First-principles data

| formula | space group | theory | energy separation between the two highest valence bands [eV] |
|---|---|---|---|
| ZnGeP2 | P-4m2 | r²SCAN | 0.00 |
| Ag3VO4 (silver orthovanadate) | Pmn21 | r²SCAN | 0.03 |
| SrCaZnAsP | Cmc21 | r²SCAN | 0.00 |
| Cs3NbSe4 | Pnma | r²SCAN+rVV10 | 0.00 |
| YF3 | P-3c1 | r²SCAN | 0.12 |
| Rb2AsF5 | Cmcm | r²SCAN | 0.00 |
| CsLiB2Cl8 | R-3 | r²SCAN+rVV10 | 0.00 |
| CaI2·6H2O | P321 | r²SCAN+rVV10 | 0.00 |
| C7H10NO6P | P-1 | r²SCAN+rVV10 | 0.01 |
| CsRh5Se8 | C2/m | r²SCAN | 0.19 |
| C18H14ClN3O3 | P-1 | r²SCAN+rVV10 | 0.00 |
| Li9Mg3(PO4)4F3 | P63 | r²SCAN | 0.01 |
| Cs3Ta(O2)4 (cesium tetraperoxotantalate(V)) | I-42m | r²SCAN | 0.02 |
| Bi2OSe2 | Cmc21 | r²SCAN+rVV10 | 0.31 |
| Rb2SnI2Cl2 | I4/mmm | r²SCAN+rVV10 | 1.80 |
| C10H6N2O4 | P-1 | r²SCAN+rVV10 | 0.16 |